First-principles data

| Formula | Space group | Case | Method | Result |
|---|---|---|---|---|
| L12 Ni3Sn | Pm-3m | Hf substituting for Sn, 1 in 8 | DFT (PBEsol) | density of electronic states g(E) within roughly 0.4 eV on either side of the Fermi level 0.799 states/eV per atom |
| Ag₂Sr₂Y | P4/mbm, #127 | substitutional cadmium impurity at the silver site, on 1 of 12 sublattice sites | optPBE-vdW | density of electronic states g(E) within roughly 0.4 eV on either side of the Fermi level 0.950 states/eV per atom |
| Cu₅Pd₆V | C2/m, #12 | substitutional platinum impurity at the copper site (site 3 of 3), on 1 of 15 sublattice sites | r2SCAN meta-GGA | density of electronic states g(E) within roughly 0.4 eV on either side of the Fermi level 0.607 states/eV per atom |
| AlCu₃Te₄ | I4̄2m, #121 | - | DFT-LDA | density of electronic states g(E) within roughly 0.4 eV on either side of the Fermi level 0.554 states/eV per atom |
| LaO₂SbY | I4mm, #107 | substitutional nitrogen impurity at the oxygen site, on 1 of 10 sublattice sites | r2SCAN meta-GGA | density of electronic states g(E) within roughly 0.4 eV on either side of the Fermi level 0.167 states/eV per atom |
| Cu₉In₂Ti | R3̄m, #166 | substitutional lead impurity at the indium site, on 1 of 8 sublattice sites | DFT (PBEsol) | density of electronic states g(E) within roughly 0.4 eV on either side of the Fermi level 0.521 states/eV per atom |
| TiMnTe8 | P422 | - | WC | density of electronic states g(E) within roughly 0.4 eV on either side of the Fermi level 0.510 states/eV per atom; electron spin polarization in an energy window around EF 25.98 %; largest single-site spin moment (m_max) 2.645 Bohr magnetons |
| AgSrZn | P6̄2m, #189 | - | HSE06 hybrid DFT | density of electronic states g(E) within roughly 0.4 eV on either side of the Fermi level 0.536 states/eV per atom |
| BaK₂O₉Ta₃ | P3̄m1, #164 | - | rVV10 | density of electronic states g(E) within roughly 0.4 eV on either side of the Fermi level 0.148 states/eV per atom |
| TiPdGe | P-6m2 | - | DFT (PBEsol) | density of electronic states g(E) within roughly 0.4 eV on either side of the Fermi level 0.628 states/eV per atom |
| Pd₃PtSr₂ | R3̄m, #166 | - | BEEF-vdW | density of electronic states g(E) within roughly 0.4 eV on either side of the Fermi level 0.453 states/eV per atom |
| PdNi2Se2 | C2/m | Al substituting for Ni, 1 in 16 | r2SCAN meta-GGA | density of electronic states g(E) within roughly 0.4 eV on either side of the Fermi level 0.668 states/eV per atom |
| Al₃GaHf₂ | R3̄m, #166 | substitutional manganese impurity at the hafnium site, on 1 of 8 sublattice sites | HSE06 hybrid DFT | density of electronic states g(E) within roughly 0.4 eV on either side of the Fermi level 0.269 states/eV per atom; electron spin polarization in an energy window around EF 9.04 %; total magnetization of the cell 2.993 Bohr magnetons; largest single-site spin moment (m_max) 4.234 Bohr magnetons |
| As₂P₃SSc₆ | P1̄, #2 | substitutional titanium impurity at the scandium site (next to 1 As, 3 P and 2 S), on 1 of 18 sublattice sites | r2SCAN meta-GGA | density of electronic states g(E) within roughly 0.4 eV on either side of the Fermi level 0.248 states/eV per atom |
| Pd₂W | Immm, #71 | neutral palladium vacancy, 27 atoms/cell | HSE06 hybrid DFT | density of electronic states g(E) within roughly 0.4 eV on either side of the Fermi level 0.449 states/eV per atom |
| BInZr₃ | Pm3̄m, #221 | - | OFR2 | density of electronic states g(E) within roughly 0.4 eV on either side of the Fermi level 0.565 states/eV per atom |
| BaIrPtS6 | P312 | - | optB86b-vdW | density of electronic states g(E) within roughly 0.4 eV on either side of the Fermi level 0.802 states/eV per atom |
| Au₂Cu₂SbSn | I4mm, #107 | - | r2SCAN+SOC | density of electronic states g(E) within roughly 0.4 eV on either side of the Fermi level 0.317 states/eV per atom |
| Zr3InC | C2/m | neutral Zr vacancy (14-fold site), 30-atom cell | DFT (PBEsol) | density of electronic states g(E) within roughly 0.4 eV on either side of the Fermi level 0.629 states/eV per atom |
| Fe₄HfTa | P3̄m1, #164 | neutral iron vacancy (site 2 of 3), 36 atoms/cell | r2SCAN meta-GGA | density of electronic states g(E) within roughly 0.4 eV on either side of the Fermi level 0.677 states/eV per atom; electron spin polarization in an energy window around EF 12.41 %; total magnetization of the cell 43.77 Bohr magnetons; largest single-site spin moment (m_max) 2.678 Bohr magnetons |
| AgAu₂Sn | P4/mmm, #123 | substitutional platinum impurity at the silver site, on 1 of 8 sublattice sites | HSEsol | density of electronic states g(E) within roughly 0.4 eV on either side of the Fermi level 0.248 states/eV per atom |
| FeTi₃ | Cmcm, #63 | - | r2SCAN meta-GGA | density of electronic states g(E) within roughly 0.4 eV on either side of the Fermi level 1.209 states/eV per atom |
| MoSi₂Zr₂ | P4/mbm, #127 | substitutional carbon impurity at the silicon site, on 1 of 12 sublattice sites | DFT (PBEsol) | density of electronic states g(E) within roughly 0.4 eV on either side of the Fermi level 0.397 states/eV per atom |
| beta-Nb2C | P-31m | - | WC | density of electronic states g(E) within roughly 0.4 eV on either side of the Fermi level 0.510 states/eV per atom |